{"formula": "ordered W₀.₇₅Mo₀.₂₅S₁.₂₅Se₀.₇₅", "sg": "P3m1, no. 156", "xc": "LDA", "computed largest eigenvalue gap in the neighborhood of the Fermi level [eV]": 0.469, "computed highest occupied to lowest unoccupied eigenvalue gap [eV]": 0.469}
{"formula": "sodium tin nitride (NaSnN)", "sg": "P6₃mc, no. 186", "case": "(11-20)-oriented surface, 5.0 Å slab", "xc": "PBEsol", "CBM depth below vacuum [eV]": 3.29}
{"formula": "Ge", "case": "arsenic at a substitutional site (As(Ge)), substituted fraction x = 1/32", "xc": "r2SCAN", "lattice parameter a [Å]": 5.692, "average nearest-neighbor distance at the 4-coordinate dopant site [Å]": 2.513, "atomic volume change ΔΩ/Ω_0 [%]": 0.979}
{"formula": "GeNa₄OS₅Si", "sg": "Cm, no. 8", "xc": "SevenNet-l3i5 (machine-learned potential)", "heat of formation [eV per atom]": -1.13}
{"formula": "ordered Mg₀.₅Cd₀.₂₅Zn₀.₂₅O", "sg": "Amm2, no. 38", "case": "(010)-oriented surface, 8.0 Å slab", "xc": "MACE-MPA-0 (machine-learned potential)", "specific surface energy [J/m²]": 2.57}
{"formula": "ordered Ta₁.₅Nb₀.₅VN₃", "sg": "P3, no. 143", "xc": "revTPSS", "remark": "doubtful: it includes the strain energy of another functional's geometry", "mixing energy relative to TaVN₂ and TaNbN₂ in the P-6 structure [meV/atom]": 10.75}
{"formula": "iron nickel boride (FeNiB₂)", "sg": "Pmn2₁, no. 31", "case": "(010)-oriented surface, 5.2 Å slab", "xc": "PET-OMat-S (machine-learned potential)", "specific surface energy [J/m²]": 2.09}
{"formula": "tantalum tungsten carbide (TaW₂C₃)", "sg": "Pm, no. 6", "xc": "PBEsol", "volume per atom [Å³ per atom]": 10.6}